With DFT-PBEsol, we obtain for the (101) face of TlSe-type KInS₂ (12.6 Å slab) a surface energy of 0.48 J/m2.

With r²SCAN+D3(BJ), we obtain for sulfur-site iodine (I_S) (site 1 of 4) in SeS₂ (space group P1) (x_I = 12.5%) (remark: doubtful: the cells may differ in a second way, such as a distortion that only some of them made, so their differences needn't come from the stated change) a calculated widest gap near the Fermi level of 0.250 eV and a calculated gap between filled and empty levels of 0.000 eV.

With DFT-PBEsol, we obtain for Cd₆Se₅Te (space group P31m) a bulk modulus of 51 GPa.

With rVV10, we obtain for InBi₃SSeTe₄ (space group Cm) a mean electron mass of 0.23 m_e.

Calculations on niobium-site tantalum (Ta_Nb) (next to 8 Nb) in Nb₉Mo₇ (space group Pm-3m) (sublattice concentration 1/18) with DFT-PBEsol yield a substitution energy of 0.01 eV.

Calculations on neutral interstitial chromium (Crᵢ) in CrAlSe₃ (space group Cmc2₁) (30-atom cell, chemical potentials of the pure elements) with mBEEF (remark: doubtful: it includes the strain energy of another functional's geometry) yield a defect formation energy of 0.92 eV.

With DFT-PBEsol, we obtain for aluminum-site cadmium (Cd_Al) (site 1 of 2) in In₂Ga₂Al₃Sb₇ (space group Imm2) (sublattice concentration 1/6) a calculated gap between filled and empty levels of 0.000 eV.

With HSE12s, we obtain for a 2D sheet of CrSeI (space group P2₁/m) (number of layers: 2) a hole mass (harmonic mean over directions) of 0.580 m_e and a largest spin moment on one atom of 3.266 μB.

Calculations on the (010) face of TaNbNi (space group Fddd) (6.3 Å slab) with MACE-MPA-0 (machine-learned potential) yield a surface energy of 2.34 J/m2.

With DFT-r2SCAN, we obtain for LaAg8Zn4 (space group C2/m) a density of states within about 0.4 eV of the Fermi level of 0.392 states/eV per atom.

With DFT-HSE06, we obtain for InGeO3 (space group P-31m) a calculated band gap of 2.75 eV.

With DFT-HSE06, we obtain for the (110) face of NbN (space group I4₁md) (6.1 Å slab) a calculated band gap of 0.65 eV. Experiment gives bulk NbN (phase not stated) a band gap of 0 eV (a metal, no gap).

Calculations on the (010) face of ScAlO₃ (space group P2₁/m) (8.1 Å slab) with HSE12s yield an electron affinity of 1.49 eV.

With DFT-PBEsol, we obtain for the (11-20) face of Cs₂K₂CdP₂ (space group R-3m) (8.6 Å slab) a surface energy of 0.27 J/m2.

With DFT-HSE06, we obtain for the (100) face of Sc₂Co₂Zn (space group Immm) (5.9 Å slab) (remark: doubtful: it includes the strain energy of another functional's geometry) a surface energy of 1.83 J/m2.

With SevenNet-0 (machine-learned potential), we obtain for Rh3CoRu4 (space group P2/m) a bulk modulus of 261 GPa.